First-principles data

Formula & System & Method & Remark & Result \\
\hline
a Ga vacancy near the interface of Al2O3 on Ga-terminated GaAs(001) & 0.1 Å into the GaAs from interface 1, the upper cation-terminated (001) face of GaAs against Al2O3, at a site bonded to 2 As + 3 O & HSE06 hybrid DFT & one site in one model; the defect moves or rebonds away from this site & M_tot (spin) for charge state +1 0.00 μ_B; minimum cross-vacancy O-As distance, q = +1 1.81 Å \\
regular C-C bond with added S in interface model 4 of SiO2 on the polar faces of 4H-SiC & 1.1 Å into the 4H-SiC from interface 1, the Si face, (0001), of 4H-SiC against SiO2 & HSE06 hybrid DFT & one site in one model; the defect moves or rebonds away from this site & M_tot (spin) for charge state +2 0.00 μ_B; shortest bond length of the S atom, to C, charge state +2 1.728 Å; Q(S) from IAO analysis, charge state +2 0.27 e \\